First-principles data

Crystal & Space group & Case & Theory & Remark & Highest zone-center phonon [cm⁻¹] \\
\hline
orthorhombic Nb & Fddd & +1.5% biaxial strain in the (010) plane, other dimensions held & EAM (force field) & without LO-TO splitting & 174 \\